Simulation summary

## the reaction Rh(acac)(CO)2* → Rh(CO)2* + acac* on Rh(111) precovered with 6.4 CH3 per nm², 1.57 nm² cell, acac: acetylacetonate
optB88-vdW//rev-vdW-DF2 results
remark: the same calculation in rev-vdW-DF2 missed its lab check on clean surfaces' barriers; DFT didn't follow the whole path
activation barrier from the adsorbed reactant: 2.92 eV
energy of the transition state less that on the clean surface, both relative to the gas: 2.41 eV

## B–N bond rupture of B(NH2)(OH)–NHB(NH2)2, a boron nitride cluster model, by water-solvated HF with H3O⁺, 3 further explicit waters, etchant at 1 mol/L, its parts already together, associative path
ωB97M-V/SMD//B3LYP-D4 results
remark: this method missed its lab check; no saddle was found, so a constrained structure stands in for it
Gibbs energy of the third transition state relative to the separated reactants (B-N breaks, 25 °C): -19.1 kJ/mol

## a-InGaO (In:Ga = 3:1), O atom (bonded to 3 In and 1 Ga; 3.71 Å from the defect) (the higher in coupling of 2 such) at interstitial H (charge -1; as a hydroxyl; nearest metals Ga at 2.3 Å, In at 2.6 Å, In at 2.8 Å, Ga at 3.0 Å and In at 3.3 Å)
LAK on r²SCAN geometries results
remark: such values missed their lab check; a learned potential made the glass; the structure isn't a minimum in HSE06; it may ionize in a larger cell; metals trap two of the electrons, and in HSE06 such forms are almost never as stable as charge +1; includes a lasting rearrangement of the glass
quadrupole coupling C_Q of ¹⁷O: 3.11 MHz

## bare TiN(100) surface, C atom (in CO; bonded to O, and to Ti of the surface) of the adsorbed product of the step CCTBA → CO* + C11H10Co2O5* (CCTBA dissociates at its Co-C bond), coverage 0.86 per nm²
r²SCAN on r²SCAN+rVV10 geometries results
remark: the product may have lower forms
Bader charge of C (ground state): 0.96 e
Bader charge of C (with the core hole, counting its charge): 0.27 e
adsorbate's gain of Bader electrons with the core hole (which overstates the charge transfer): 1.13

## ordered GeSe0.75S0.25 in P-1, substitutional Rh impurity at the Ge site, an ordered alloy, on the 2i site with 1 S + 2 Se neighbours at a mean 2.53 Å
HSE results
remark: a lower state may be missing; a charge may not be stable
zero phonon line (hole capture at charge -1): 0.86 eV
relaxation energy (hole capture at charge -1): 0.40 eV
mean phonon energy (hole capture at charge -1): 15 meV
lower bound on the Huang Rhys factor (hole capture at charge -1): 27.3
classical barrier to nonradiative capture (hole capture at charge -1): 0.14 eV
emission peak if radiative (hole capture at charge -1): 0.47 eV

## amorphous In-Ga-Zn oxide (In:Ga:Zn = 1:3:6), O atom (bonded to 3 Zn at 1.83 to 1.95 Å), defect-free, quenched sample 8
r²SCAN with semicore states results
remark: such values missed their lab check; a learned potential made the glass
quadrupole coupling C_Q of ¹⁷O: 5.22 MHz

## HfN in Fm-3m, Ir migration by the interstitial mechanism
r²SCAN results
remark: not checked against measurements
migration barrier (in all three dimensions): 1.63 eV
solution energy at the highest saddle (against bulk Ir): 10.47 eV
energy of the true interstitial above the lowest form, where it takes a host atom's site: 1.22 eV
migration barrier as a true interstitial, never resting on a host atom's site: 0.41 eV

## amorphous InGaZnO4 with 6.9 OH per nm², reaction O-Hf(C5H5)(NMe2)2* + H2O → O-Hf(C5H5)(NMe2)(OH)* + HNMe2 (co-reactant's ligand exchange; following O-H* + HfCp(NMe2)3 → O-Hf(C5H5)(NMe2)2* + HNMe2; the grafted Hf is bonded to two O of the surface), 1.16 nm² cell
r²SCAN+rVV10 results
remark: this method missed its lab check on barriers; a higher saddle may lie on the way; a lower path may exist; one patch of a glass that a learned potential made; the path ends above the lowest product, and the step's own rise may be far lower; the saddle may be that of another motion
overall barrier (largest rise from any state to a later one, desorption included): 1.81 eV

## HF2⁻-mediated Si–Ge bond scission in the SiGe model cluster Si(SiH3)2(OH)-GeH3 in water, 3 further explicit waters, etchant at 1 mol/L, associative path
LC-ωPBE-D3(BJ)/SMD//B3LYP-D4 results
remark: this method missed its lab check; the change with temperature is unreliable; ωB97M-V's barriers for Ge and SiGe are far above those from measured etch rates
log10 of the Eyring rate per bond in s⁻¹ (80 °C, 1 mol/L of etchant): 1.3

## amorphous In-Ga-Zn oxide (In:Ga:Zn = 1:1:2), Ga atom (bonded to 4 O; to 5 O without the defect; 3.23 Å from the defect) at interstitial H (charge +1; as a hydroxyl; nearest metals Ga at 2.5 Å, Zn at 2.6 Å, Ga at 2.7 Å, In at 2.7 Å and In at 2.8 Å)
HSE06 on r²SCAN geometries results
remark: such values missed their lab check; a learned potential made the glass; includes a lasting rearrangement of the glass
quadrupole coupling C_Q of ⁷¹Ga: -22.0 MHz

## LiF(100), ligand transfer F* + B(CH3)3 → CH3* + BF(CH3)2, which hands CH3 to a top Li atom (originally bonded to 5 F), 1.18 nm² cell
rev-vdW-DF2//r²SCAN+rVV10 results
remark: not checked against measurements
adsorption energy before reaction (negative if bound): -0.31 eV

## a-InGaZnO (In:Ga:Zn = 2:3:1), O atom (neighbours Ga at 1.98 Å (which has 4 O), In at 2.16 Å (6 O), In at 2.33 Å (5 O), In at 2.56 Å (6 O); 2.78 Å from the defect) at interstitial H (charge -1; as H on metal; nearest metals Ga at 1.7 Å, In at 2.2 Å, Ga at 2.8 Å, Zn at 2.9 Å and In at 3.0 Å)
LAK ΔSCF on r²SCAN geometries results
remark: not checked against measurements; a learned potential made the glass; usually not the lowest form at this charge; includes a lasting rearrangement of the glass; without the cell's charged background, about 0.2 eV higher per unit of positive charge
core-level O 1s binding-energy shift (relative to its element's mean in the defect-free film): -0.34 eV

## an N vacancy with added 2 H near the interface of SiO2 on the polar faces of GaN, 1.3 Å into the GaN from interface 1, the Ga face, (0001), of GaN against SiO2
r²SCAN results
remark: one site in one model; a metastable level in HSE06; the passivant doesn't stay bonded at the defect; the defect moves or rebonds away from this site; includes a wider rearrangement of the stack; its depth differs with its charge; the same calculation in HSE06 missed its lab check
transition level above valence band of GaN (+5/+4): 0.89 eV
transition level above valence band of GaN (+4/+3): 0.83 eV
transition level above valence band of GaN (+3/+2): 1.03 eV
transition level above valence band of GaN (+2/+1): 0.29 eV

## clean AlAs(110) slab, reaction Si2H6(g) → SiH3* + SiH3* (dissociative adsorption; SiH3 goes to the Al atom and SiH3 to the As atom) at two bonded surface atoms (bare Al and bare As), 1.36 nm² cell
HSE06-D3(BJ)//r²SCAN+rVV10 results
remark: r2SCAN+rVV10 missed its lab check on barriers
activation barrier (from the adsorbed state): 1.35 eV
transition-state energy (relative to the separated reactants): 0.35 eV
reverse barrier: 1.63 eV
overall barrier (largest rise from any state to a later one): 1.35 eV

## C diffusion along the Σ11 (113)[1-10] symmetric tilt grain boundary in fcc Ir
GGA-PBEsol results
remark: the same calculation in r2SCAN missed its lab check
energy of the substitutional C above the most stable state of C there: 0.80 eV
energy of the interstitial C above the most stable state of C there: 0.00 eV

## Cu2Al3 in P-3m1, free-standing 0.43 nm thick (10-10) film, 4 atomic layers, both faces Al-terminated, 300 K, current along [1-210]
r²SCAN results
remark: not checked against measurements
ballistic conductance per width: 6.82 G₀/nm
ballistic conductance per cross-sectional area: 1.24 ×10¹⁵ S/m²
ratio to the bulk's ballistic conductance per area: 2.27
ratio to the bulk's conductivity (at the same constant relaxation time): 2.50

## bare Ru(10-10) substrate, ordered monolayer of the amine C6H7N (R-NH2 → RNH2*, R = phenyl), 4.36 molecules per nm², 2 per cell
rev-vdW-DF2 results
remark: this kind of calculation missed its lab check
monolayer thickness (from the uncoated surface's top atom to the molecules', not counting H): 5.8 Å

## a-GaZnO (Ga:Zn = 1:5), Zn atom (bonded to 4 O; 3.65 Å from the defect) at an O vacancy holding one H (charge -1; as H on metal; the missing O was bonded to 4 Zn; nearest metals Zn at 1.6 Å, Zn at 1.8 Å, Zn at 2.1 Å, Zn at 2.3 Å and Zn at 3.1 Å)
r²SCAN results
remark: not checked against measurements; a learned potential made the glass; it may ionize in a larger cell; metals trap two of the electrons, and in HSE06 such forms are almost never as stable as charge +1; without the cell's charged background, about 0.2 eV higher per unit of positive charge; with the core hole its sign may differ
initial-state Zn 1s binding-energy shift (relative to its element's mean in the defect-free film): -0.23 eV
initial-state Zn 1s binding-energy shift (relative to the same atom without the defect): -0.26 eV

## SiH2CH3–H bond-breaking step SiH3CH3* → SiH2CH3* + H* on Si-terminated t-MoSi2(112) with 6.5 CH3 nm⁻² preadsorbed, 1.24 nm² cell
rev-vdW-DF2 results
remark: this method missed its lab check on clean surfaces' barriers; the layer has a lower arrangement that the search missed; the barrier may be far too high, as the path may not begin at the reactant's lowest pose; the surface itself rearranges; counts from the reactant's rearranged layer; the top may be too high, as its layer is in a higher form than the reactant's; may include a further rebuilding of the surface; the barrier may be far too high, as the top wasn't joined to the reactant; no saddle, as the path falls straight to the products
energy of the proposed path's top relative to the gas-phase reactant: 0.46 eV

## bare β-Si3N4 (10-10) surface, surface Si atom (bonded to 3 N; 0.1 Å below the adsorbate-free surface's top heavy atom; one of 2 alike) beside reacted SiH4 (split into SiH3 (on N) and H (on Si)), coverage 0.76 per nm²
r²SCAN+rVV10 results
remark: other products may be lower
shortest bond length Si-N: 1.63 Å
longest bond length Si-N: 1.67 Å

## A-type La2O3, Si–H defect pair (Si(La)–H(i)), charge +1, spin 1/2, about C1 symmetry, nucleus: Si with 4 O at 1.64 to 1.67 Å, part of the defect, 4.07 Å from the atom with the most spin
PBEsol on HSE06 geometries results
remark: this charge is never the stable one; probably depends on the cell's size
net spin on the atom (in its Voronoi cell): 0.003 electrons

## ZB InP, Be–Se defect pair (Be(In)–Se(P)), charge 0, C3v symmetry
RPBE at r²SCAN's lattice results
mean distance from Be to 3 P neighbours (for the defect's Be, 64-site cell, one k-point): 2.215 Å

## a 3-layer stack of α-In2Se3-type Ga2Se3 (fourfold side down) in AbBcA BaAcB AbBcA stacking, sites lettered from the bottom, anions in capitals
DFT-LDA results
remark: not checked against measurements; rough, as the gap is nearly or fully closed
valence band maximum relative to the vacuum above: -6.177 eV
conduction band minimum relative to the vacuum above: -6.208 eV

## W diffusion along the coincidence-site-lattice interface between Mo(110) and Ta-terminated WC-structured TaN(0001), matched at 15:14 surface cells, rotated by 0.4°, TaN strained by 1.4% and -0.7%
GGA-PBEsol results
remark: the same calculation in r2SCAN missed its lab check; an idealized interface
activation energy including any defect formation (along [-111]): 4.61 eV
activation energy including any defect formation (along [1-12]): 4.29 eV
activation energy in the easiest direction minus the bulk's: -0.19 eV
activation energy in the easiest direction minus the bulk's, plus the segregation energy: -0.20 eV